cyclo[CH(SiH2)CHCHCHCH] adsorbed on Si-terminated TaSi2(10-12); rev-vdW-DF2; shortest Si–Ta bond length between adsorbate and surface: 2.67 angstrom; minimum Si(ads)-Si(surf) bond distance: 2.72 angstrom; shortest H–Ta bond length between adsorbate and surface: 1.93 angstrom; shortest C–Si bond length between adsorbate and surface: 1.93 angstrom; shortest C–Ta bond length between adsorbate and surface: 2.78 angstrom; d_max(Si-H) within the adsorbate: 1.64 angstrom